one-shot HSE06 on r2SCAN+rVV10 orbitals and geometries predicts that an unsupported 4-cation-layer slab model of the rutile (P42/mnm) TiO₂ (110) surface (2×1 (38 Å²), 1×[O ⟶ 2 Cl] on each face) (remark: not checked against measurements; one-shot gaps come out too wide in this compound; the k-mesh can miss a band edge) has an electron affinity averaged over both surfaces of 4.96 eV and a theoretical bandgap energy (counting any surface states) of 4.0 eV.
one-shot HSE06 on r2SCAN+rVV10 orbitals and geometries predicts that a freestanding (112̄0)-oriented film of wurtzite ZnO (P63mc, 10 cation layers thick) (1 × (O → 2 Cl) per face per cell, cell area 29 Å²) (remark: not checked against measurements; the k-mesh can miss a band edge) has an E_ea relative to the bulk conduction-band edge (mean of both sides) of 5.01 eV.
r2SCAN+rVV10 predicts that the 4-cation-layer free-standing (110) slab of α-PbO₂-structured GeO₂ (Pbcn) (Miller indices referred to a 4.3 × 5.3 × 4.8 Å cell, 2 HF adsorbed per 33 Å² surface cell on each side) (remark: not checked against measurements; sensitive to the arrangement of H; the k-mesh can miss a band edge) has an E_ea relative to the bulk conduction-band edge (mean of both sides) of 5.82 eV.